- Ba2OBrI in C2/m: SevenNet-l3i5 (machine-learned potential) (remark: without LO-TO splitting) highest phonon wavenumber at q = 0 (without LO–TO splitting) 393 cm^-1
- LaIrAs in I41md, +2% biaxial strain parallel to (100): r²SCAN (remark: without LO-TO splitting) highest phonon wavenumber at q = 0 (without LO–TO splitting) 234 cm^-1
- CdHg2ZnS4 in Cm, uniaxially strained by -1.5% along [100]: HSE (remark: without LO-TO splitting) highest phonon wavenumber at q = 0 (without LO–TO splitting) 315 cm^-1
- LaScPt2Zn in I-4m2: HSE (remark: without LO-TO splitting) highest phonon wavenumber at q = 0 (without LO–TO splitting) 237 cm^-1